First-principles data

With r2SCAN, we obtain for orthorhombic sodium lithium copper phosphide (NaLiCuP) (space group Pmn2_1) a calculated smallest direct gap of 1.03 eV.
Calculations on orthorhombic SbB3N3Br3 (space group Pmn2_1) with HSE06 yield a calculated smallest direct gap of 3.32 eV and a calculated Eg (with SOC) of 3.14 eV.
Calculations on monoclinic barium strontium oxide (Ba5SrO6) (space group C2/m) with HSE06 yield a calculated smallest direct gap of 3.48 eV and a calculated Eg (with SOC) of 3.44 eV.
Calculations on rhombohedral Ga2ZrSe2S2 (space group R3m) with HSE06 yield a calculated smallest direct gap of 1.53 eV and a calculated Eg (with SOC) of 1.05 eV.
Calculations on HfRuTe (space group F-43m) with HSE06 yield a calculated smallest direct gap of 0.83 eV and a calculated Eg (with SOC) of 0.82 eV.
Calculations on beta-GaGeTe with HSE06 yield a calculated smallest direct gap of 0.88 eV.
With HSE06, we obtain for orthorhombic bismuth beryllium vanadium oxide (Bi2BeV2O9) (space group Cmc2_1) a calculated smallest direct gap of 2.23 eV and a calculated Eg (with SOC) of 2.05 eV.
With HSE06, we obtain for Cd3I5 (space group P-3m1) a calculated smallest direct gap of 2.91 eV.
With r2SCAN+rVV10, we obtain for monoclinic InAsO4 (space group C2/m) a calculated smallest direct gap of 2.44 eV.
With HSE06, we obtain for AlSiS (space group R-3m) a calculated smallest direct gap of 2.14 eV, a mass per unit volume of 2.09 g/cm^3 and an E_compound − E_competing phases of 3 meV per atom.
Calculations on cubic magnesium iron oxide (Mg3FeO4) (space group Pm-3m) with r2SCAN yield a calculated smallest direct gap of 1.06 eV.
Calculations on monoclinic Ag2HgSnTe2S2 (space group C2) with HSE06 yield a calculated smallest direct gap of 0.65 eV and a calculated Eg (with SOC) of 0.55 eV.